[r2SCAN+U+rVV10] CrSbO4 (chromium antimonate) (I4_1md, No. 109): computed lowest direct bandgap = 2.11 eV
[r2SCAN+rVV10] AlCuK4Te4 (I222, No. 23): net magnetization = 0.00 Bohr magnetons per atom
[r2SCAN+rVV10] K2OsCOBr5 (Pnma): maximum local magnetic moment = 0.42 μ_B, saturation magnetisation μ_0M_s = 0.00 T, energy gain of the FM state over the most stable alternative spin configuration = -3 meV per magnetic atom
[HSE06] CdMgO2 (P4/mmm, No. 123): computed VBM–CBM gap = 1.90 eV
[r²SCAN] ZrNb3 (Fm-3m): G-modulus = 18 GPa, Young's modulus E = 52 GPa [measured: Nb0.75Zr0.25 (alloy, Im-3m): Young's modulus = 84.8 GPa (polycrystal, 300 K, 0.25 mm wire)]
[r²SCAN] WRbN2 (Fd-3m, No. 227): net magnetization = 0.00 Bohr magnetons per atom
[r²SCAN] cubic perovskite CsCdBr3 (Pm-3m): G-modulus = 14 GPa, Young's modulus E = 37 GPa [measured: CsCdBr3 (hexagonal, P63/mmc): shear modulus = 7.7 GPa (G66 component)]
[r²SCAN] alpha-lead(II) orthovanadate: G-modulus = 22.1 GPa, Young's modulus E = 56 GPa
[r2SCAN+rVV10] NbNI (Pmmn): calculated density = 5.88 g/cm^3, cohesive energy Ec = 5.29 eV atom⁻¹, DOS at the Fermi level = 0.259 per eV per atom
[r2SCANh] LiB3O5 (LBO) (Cm, No. 8): net magnetization = 0.00 Bohr magnetons per atom
[r²SCAN] SnCu3S5 (R3m, No. 160): calculated density = 4.61 g/cm^3, energy above the convex hull of competing phases = 31 meV atom⁻¹, cohesive energy Ec = 3.66 eV atom⁻¹, DOS at the Fermi level = 0.32 per eV per atom
[r²SCAN] Mg2Mn3Si5P10 (P1): average volume per atom = 20.1 A^3/atom